compound  symmetry  case  method  result
MnCoSb2As2  Pm  at 12 gigapascals  DFT-LDA  net magnetization 0.10 μ_B/atom
In3P2As  I-4m2  +1.6% biaxial strain parallel to (100), zero out-of-plane strain  r2SCAN meta-GGA  directionally averaged hole effective mass (harmonic mean) 0.092 m_e; strain energy E_s 6.348 meV/atom; mean in-plane stress σ_∥ (positive = tensile) 2.302 GPa
TaWS2Se2  P-6m2  -  PBE+D3(BJ)  average DOS within approximately ±0.2 eV of the Fermi level 0.444 states/eV per atom; arithmetic mean of the Voigt and Reuss shear moduli 36.60 GPa; Hill Young's modulus E_H 90.88 GPa; elastic tensor component C11 193.5 GPa; elastic tensor component C12 57.71 GPa; elastic tensor component C13 9.75 GPa
AlSc3O6  R3  -  r2SCAN meta-GGA  calculated band gap E_g 4.90 eV
WGeSi  Cmmm  ε_biax = -1.2% in the (001) plane  DFT (PBE)  atomic volume 14.3 Å^3/atom
VReS4  -  sheet, -2% biaxial strain in its plane  GLLB-SC  calculated band gap E_g 2.02 eV
BaCaYPO6  F-43m  -  MACE-MPA-0 (machine-learned potential)  enthalpy of formation -2.86 eV atom⁻¹
HfZrTi2O8  Pmm2  -  HSE06+D3(BJ)-ATM  calculated band gap E_g 3.59 eV